First-principles data

According to transition-state theory on optB88-vdW//r2SCAN+rVV10, the reaction Ru(PhEt)(Et-chd) → Ru(PhEt)* + Et-chd* (Ru(PhEt)(Et-chd) = (1-ethyl-1,4-cyclohexadiene)(ethylbenzene)ruthenium) at a full inhibitor layer of trimethoxy(propyl)silane (bound by Si(nPr)(OMe)3 → SiC6H15O3* + ½ H2; 1.9 per nm²), less one molecule per cell, on clean Ru(0001) (1.57 nm² supercell, gas pressure 10 Pa) (remark: not checked against measurements; an upper limit; with estimated vibrations) has a log10 γ (γ = reaction probability per collision) at 250 °C of 0.0.
According to transition-state theory on rev-vdW-DF2//r2SCAN+rVV10, the reaction HfCp(NMe2)3 → C11H22HfN3* + H* (by C-H scission; HfCp(NMe2)3 = (cyclopentadienyl)tris(dimethylamido)hafnium) at a full inhibitor layer of CF3COOH (bound by CF3COOH → C2O2F3* + ½ H2; 6.1 per nm²), less one molecule per cell, on clean Cu(111) (1.48 nm² supercell, gas pressure 10 Pa) (remark: not checked against measurements; an unconfirmed saddle; the inhibitors move aside, over an unknown barrier; with estimated vibrations) has a log10 γ (γ = reaction probability per collision) at 250 °C of -7.8.